Simulation summary

orthorhombic calcium bismuth uranium nitride CaBiUN₂ (Cmcm); r2SCAN+rVV10; enthalpy of formation: -1.22 eV/atom
Cu4TiS4 (P-43m); r2SCAN+rVV10; mass per unit volume: 4.68 g/cm3; energy relative to competing phases: 8 meV/atom; cohesive energy: 4.46 eV/atom